Computed values

WC gives Ba2Pt2Zn (Immm) (remark: doubtful: it includes the strain energy of another functional's geometry) a heat of formation of -0.63 eV atom⁻¹.

HSE06 gives GaBAsSb (Cc) a heat of formation of -0.01 eV atom⁻¹.

MS-PBEl gives BiOI (C2/m) (remark: doubtful: it includes the strain energy of another functional's geometry) a heat of formation of -0.76 eV atom⁻¹.

MACE-MPA-0 (machine-learned potential) gives PtPd3 (P-6m2) a heat of formation of 0.01 eV atom⁻¹.